{"compound": "amorphous In-Ga-Zn oxide (In:Ga:Zn = 4:2:3)", "system": "O atom (bonded to 2 Ga and 1 Zn at 1.86 to 2.07 Å), defect-free, quenched sample 2", "method": "r2SCAN with semicore states", "remark": "such values missed their lab check; a learned potential made the glass; the sign means little, as η is near 1", "quadrupole coupling C_Q of ¹⁷O [MHz]": 4.70}
{"compound": "amorphous In-Ga oxide (In:Ga = 1:1)", "system": "O atom (bonded to 3 Ga; 3.07 Å from the defect) at interstitial H (charge -1; as a hydroxyl; nearest metals Ga at 2.4 Å, Ga at 2.5 Å, Ga at 2.5 Å, Ga at 2.8 Å and In at 2.9 Å)", "method": "r²SCAN", "remark": "such values missed their lab check; a learned potential made the glass; it may ionize in a larger cell; metals trap two of the electrons, and in HSE06 such forms are almost never as stable as charge +1; includes a lasting rearrangement of the glass", "quadrupole coupling C_Q of ¹⁷O [MHz]": 4.39, "field-gradient asymmetry η": 0.51}
{"compound": "amorphous In-Ga-Zn oxide (In:Ga:Zn = 1:3:6)", "system": "O atom (bonded to 3 Zn; 2.79 Å from the defect) at an O vacancy holding one H (charge +1; as H on metal; the missing O was bonded to 1 Ga and 3 Zn; nearest metals Ga at 1.7 Å, Zn at 2.1 Å, Zn at 2.4 Å, Zn at 2.8 Å and Zn at 3.3 Å)", "method": "HSE06 on r2SCAN geometries", "remark": "such values missed their lab check; a learned potential made the glass", "quadrupole coupling C_Q of ¹⁷O [MHz]": 4.52}
{"compound": "amorphous InGaZnO4", "system": "O atom (bonded to 1 In, 1 Ga and 1 Zn at 1.84 to 2.08 Å), defect-free, quenched sample 8", "method": "LAK on r2SCAN geometries", "remark": "such values missed their lab check; a learned potential made the glass", "quadrupole coupling C_Q of ¹⁷O [MHz]": 5.03}